First-principles data

GGA-PBEsol run on C2SiTi in P63mc, no. 186 (remark: doubtful: it includes the strain energy of another functional's geometry) finished: energy per atom referenced to the P3m1-ordered phase with 25% unlike pairs = 54.65 meV atom⁻¹
GGA-PBE run on ordered In0.5Ga0.5N in P3m1, no. 156, ordered P3m1 structure with 12% unlike-atom pairs (remark: doubtful: it includes the strain energy of another functional's geometry) finished: energy per atom referenced to the P3m1-ordered phase with 25% unlike pairs = -1.228 meV atom⁻¹